Compound & Space group & Case & Theory & Remark & Result \\
\hline
calcite-type titanium(III) borate & - & - & DFT-PBE & doubtful & density of states within about 0.4 eV of the Fermi level 0.522 states/eV per atom; spin polarisation near the Fermi level 99.15 % \\
V5B2Si & Fmmm & Hf substituting for V (3-fold site), 1 in 20 & DFT-PBE & - & density of states within about 0.4 eV of the Fermi level 0.498 states/eV per atom \\
ordered Hf₀.₅Zr₀.₅H₂ & C2/m, no. 12 & fluorine substituting for hydrogen (FH) (6-fold site), 25% F & DFT-r2SCAN & doubtful: the average over energy may be far from the value at the Fermi level itself, and can even change the other way & density of states within about 0.4 eV of the Fermi level 0.212 states/eV per atom \\
ZrCuSi₂ & P4/nmm, no. 129 & neutral zirconium self-interstitial (Zrᵢ), 32-atom cell & DFT-r2SCAN & - & density of states within about 0.4 eV of the Fermi level 0.254 states/eV per atom \\